Calculated properties

Crystal	Symmetry	Theory	ρλ along the worst axis [×10⁻¹⁶ Ω m²]
PdAl5	I4/mcm, no. 140	r²SCAN	30.0
Sc2MgPd4Al	R-3m, no. 166	r²SCAN	9.95